First-principles data

crystal & space group & method & m$_{e}$* in the ab plane [m₀] & electron effective mass along [001] [m₀] \\
\hline
ordered Cs$_{2}$Se$_{0.5}$S$_{0.5}$ & P4/mmm & r2SCAN+rVV10 & 0.36 & 0.35 \\